Calculated properties

At the r²SCAN+rVV10 level, NiPtFe2 (#47) shows a calculated electronic band gap of 0.00 eV.
At the PBEsol level, KTaO3 (Pm-3m) shows a calculated electronic band gap of 2.07 eV. Measurements on it find a band gap of 3.5 eV (n-type).
At the r2SCAN level, CuS (#131) shows an electronic DOS in a window of about ±0.2 eV centered on the Fermi energy of 0.379 states/eV per atom and a mean magnitude of the group velocity on the Fermi surface of 6.411 10⁵ m/s.
According to rev-vdW-DF2, TaNiGa2 (I4/mmm) has an electronic DOS in a window of about ±0.2 eV centered on the Fermi energy of 1.222 states/eV per atom and a mean magnitude of the group velocity on the Fermi surface of 2.228 10⁵ m/s.